DFT results

Task: estimate the rev-vdW-DF2//r2SCAN+rVV10 result for the reaction O-H* + Ru(PhEt)(Et-chd) → O-Ru(Et-chd)(PhEt·H)* (Ru(PhEt)(Et-chd) = (1-ethyl-1,4-cyclohexadiene)(ethylbenzene)ruthenium) on (101)-oriented α-cristobalite SiO₂ with single ≡Si–OH groups at a surface concentration of 4.9 nm⁻² (A = 1.63 nm² per cell) (remark: r2SCAN+rVV10 missed its lab check on barriers; a lower path may exist).
Answer: activation barrier from the adsorbed state 1.77 eV and energy of the transition state with respect to the separated reactants 0.93 eV

Q: What does r2SCAN+rVV10 give for bis(ethylcyclopentadienyl)ruthenium adsorbed on a full inhibitor layer of (dimethylamino)trimethylsilane (bound by SiMe3(NMe2) → SiC5H14N* + ½ H2; 1.9 per nm²) on clean Cu(110) surface (A = 1.08 nm² per cell)?
A: The interatomic distance of the closest molecule–inhibitor hydrogen–hydrogen pair is 2.04 Å, the height of the precursor's Ru relative to the undisturbed layer's topmost non-H atom is 1.2 Å and the net molecular charge in the adsorbed state (Bader partitioning) is 0.00 e.

Task: estimate the r2SCAN+rVV10 result for the reaction Y(MeCp)3 → C18H20Y* + H* (by C-H scission; Y(MeCp)3 = tris(methylcyclopentadienyl)yttrium) at a full inhibitor layer of aniline (bound by aniline → C6H6N* + ½ H2; 2.7 per nm²), less one molecule per cell, on bare W(110) (1.48 nm² cell) (remark: an unconfirmed saddle).
Answer: Bader charge of the reacting W atom at the transition state 0.23 e, Bader charge of the reacting C atom at the transition state -0.40 e and Bader charge of the reacting H atom at the transition state -0.13 e

Task: estimate the transition-state theory on r2SCAN+rVV10 (no better than guessing on published processes) result for the initial uptake of bis(2,4-dimethylpentadienyl)ruthenium with no inhibitor on bare Ru(0001) versus amorphous Al2O3 with 7.2 OH per nm² (precursor at 10 Pa) (remark: this method missed its lab check on sticking probabilities; first steps on ideal surfaces, not a film's selectivity; one patch of a glass that a learned potential made; the slab has a lower form; this approach missed its lab check on selectivity; uptake on Al2O3 may be too low; uptake on Ru(0001) may be too high).
Answer: log10 of the ratio of the uptake rate on Ru(0001) to that on Al₂O₃ at 150 °C 8.5, log10 of the ratio of the uptake rate on Ru(0001) to that on Al₂O₃ at 250 °C 8.0 and log10 of the ratio of the uptake rate on Ru(0001) to that on Al₂O₃ at 350 °C 7.7

Task: estimate the rev-vdW-DF2//r2SCAN+rVV10 result for MoCl5 adsorbed on a full inhibitor layer of (dimethylamino)trimethylsilane (bound by SiMe3(NMe2) + H* → SiC3H9* + C2H7N; 3.3 per nm²) on Si₀.₅Ge₀.₅(100) whose mixed Si-Ge dimers bear OH on Si and H on Ge, on alternating sides of the row (A = 1.22 nm² per cell) (remark: not checked against measurements; one random arrangement of the alloy).
Answer: molecular ΔE_ads (negative for binding) -0.68 eV

Q: What does transition-state theory on optB88-vdW//r2SCAN+rVV10 give for tetrakis(dimethylamido)hafnium adsorbed on a full inhibitor layer of benzenethiol (bound by PhSH → C6H5S* + ½ H2; 1.9 per nm²), less one molecule per cell, on bare Ru(0001) (1.57 nm² cell) (remark: not checked against measurements; the inhibitors move aside, over an unknown barrier; with estimated vibrations)?
A: The Arrhenius activation energy E_a,des for desorption of the intact molecule, T = 250 °C is 2.31 eV, the log10 of the molecular desorption rate constant in s⁻¹ at 150 °C is -4.0, the log10 of the molecular desorption rate constant in s⁻¹ at 250 °C is 1.3 and the log10 of the molecular desorption rate constant in s⁻¹ at 350 °C is 4.9.

Q: What does ωB97M-V//r2SCAN+rVV10 give for the reaction O-H* + ZnEt2 → O-ZnEt* + C2H6 (ZnEt2 = diethylzinc) at a full inhibitor layer of butanethiol (bound by BuSH + OH* → C4H9S* + H2O; 3.3 per nm²), less one molecule per cell, on amorphous HfO₂ with 6.7 OH per 100 Å² of surface (A = 1.19 nm² per cell) (remark: not checked against measurements; one patch of a glass that a learned potential made)?
A: The energy of the transition state with respect to the separated reactants is -0.07 eV, the activation barrier from the adsorbed state is 0.73 eV, the change in transition-state energy due to the inhibitor (inhibited − uninhibited, most favorable site on each) is 0.19 eV, the energy of the adsorbed products relative to the separated reactants is -2.15 eV and the overall reaction energy, separated reactants to separated products is -1.68 eV.

Task: estimate the transition-state theory on optB88-vdW//r2SCAN+rVV10 result for the reaction [C4H9S]* + ZrCp(NMe2)3 → NMe2* + [C4H9S]Zr(C5H5)(NMe2)2 (ZrCp(NMe2)3 = (cyclopentadienyl)tris(dimethylamido)zirconium) at a full inhibitor layer of butanethiol (bound by BuSH → C4H9S* + ½ H2; 5.6 per nm²), less one molecule per cell, on pristine TiN(100) (1.78 nm² surface unit cell, gas-phase pressure of 10 Pa) (remark: not checked against measurements; from a constrained structure, not a true saddle; the reference layer relaxed to a lower form; with estimated vibrations).
Answer: log10 of the reaction probability per impingement at T = 250 °C -50.5

Q: What does transition-state theory on r2SCAN+rVV10 give for the reaction Cl* + Si3H8 → SiH3* + SiH2(SiH3)Cl on silicon (100) surface, 2×1 dimer reconstruction, with one chlorine atom on each dimer atom (1.18 nm² surface unit cell, gas-phase pressure of 10 Pa) (remark: this method missed its lab check on sticking probabilities; a higher saddle may lie on the way; a lower path may exist; other bonds change too; the saddle covers only part of the step)?
A: The base-10 logarithm of the Arrhenius A factor for reaction from the adsorbed precursor state in s⁻¹ at 250 °C is 10.3 and the log10 of the rate constant from the adsorbed state in s⁻¹ at 250 °C is -5.5.

Task: estimate the r2SCAN+rVV10 result for the reaction MoF6 → MoF4* + F* + F* at a full inhibitor layer of aniline (bound by aniline → C6H6N* + ½ H2; 2.6 per nm²) on bare Mo(110) (1.54 nm² cell) (remark: the inhibitors move aside, over an unknown barrier).
Answer: Bader charge of the reacting F atom at the transition state -0.75 e

Q: What does transition-state theory on ωB97M-V//r2SCAN+rVV10 give for H2 adsorbed on amorphous WO3 with 4.1 OH per nm² (a model of tungsten's native oxide), carrying the product of MoF6 → MoF5* + F* (1.46 nm² surface unit cell, gas-phase pressure of 10 Pa) (remark: not checked against measurements; one patch of a glass that a learned potential made; the precursor's own reaction is doubtful)?
A: The log10 θ_mol,eq (fractional, non-reactive) at 250 °C is -7.6.

Q: What does transition-state theory on rev-vdW-DF2//r2SCAN+rVV10 give for tetrakis(ethylmethylamido)hafnium adsorbed on β-Si₃N₄(0001) slab with surface densities of 6.0 nm⁻² for Cl and 6.0 nm⁻² for NH (A = 1.50 nm² per cell) (remark: not checked against measurements)?
A: The log10 of the molecular desorption rate constant in s⁻¹ at 150 °C is 12.9.

Q: What does transition-state theory on rev-vdW-DF2//r2SCAN+rVV10 give for the reaction Ru(dmbd)(CO)2* + H2 → Ru(dmbd)(CO)2(H2) (which leaves the surface) on wurtzite CoO(0001) with 5.7 bridging OH per nm² (a model of cobalt's native oxide), carrying the product of Ru(dmbd)(CO)3 → Ru(dmbd)(CO)2* + CO (1.40 nm² cell, gas at 10 Pa) (remark: not checked against measurements; this method nearly closes the oxide's gap)?
A: The Arrhenius activation energy for reaction from the adsorbed state (250 °C) is 1.03 eV, the log10 of the rate constant from the adsorbed state in s⁻¹ at 250 °C is 1.6 and the log10 of the reaction probability per impingement at T = 250 °C is -11.7.

Task: estimate the optB88-vdW//r2SCAN+rVV10 result for the reaction C5H14NSi* → CH2* + C4H12NSi* at a full inhibitor layer of (dimethylamino)trimethylsilane (bound by SiMe3(NMe2) → SiC5H14N* + ½ H2; 1.8 per nm²) on clean Pt(111) surface (A = 1.67 nm² per cell) (remark: r2SCAN+rVV10 missed its lab check on layers' densities and losses).
Answer: activation energy 0.80 eV

Task: estimate the transition-state theory on optB88-vdW//r2SCAN+rVV10 result for the reaction Ru(tmm)(CO)3 → Ru(tmm)(CO)2* + CO (Ru(tmm)(CO)3 = tricarbonyl(trimethylenemethane)ruthenium) at a full inhibitor layer of (dimethylamino)trimethylsilane (bound by SiMe3(NMe2) + H* → SiC3H9* + C2H7N; 2.8 per nm²), less one molecule per cell, on OH-terminated wurtzite ZnO(0001) with a bridging hydroxyl density of 5.6 nm⁻² (1.44 nm² surface unit cell, gas-phase pressure of 10 Pa) (remark: not checked against measurements; from a constrained structure, not a true saddle; the polar slab has an unscreened field; with estimated vibrations).
Answer: log10 of the rate constant from the adsorbed state in s⁻¹ at 250 °C -3.9

Task: estimate the transition-state theory on rev-vdW-DF2//r2SCAN+rVV10 (no better than guessing on published processes) result for the initial uptake of bis(ethylcyclopentadienyl)ruthenium with no inhibitor on bare tetragonal W2N(001), of the β-Mo2N type versus methylated amorphous SiO2 (a model of SiOCH), with 2.8 Si-CH3 and 1.4 OH per nm² (precursor at 10 Pa) (remark: this method missed its lab check on sticking probabilities; first steps on ideal surfaces, not a film's selectivity; one patch of a glass that a learned potential made; the limits are for a further step that takes 1 s or no time; the slab has a lower form; the slab may have a lower form; this approach missed its lab check on selectivity; uptake on SiOCH may be too high; uptake on W2N(001) may be too high).
Answer: lower limit of log10 of the uptake rate on W₂N(001) over that on SiOCH at 150 °C 19.1 and upper bound of the log10 uptake-rate ratio of W₂N(001) to SiOCH at 150 °C 22.0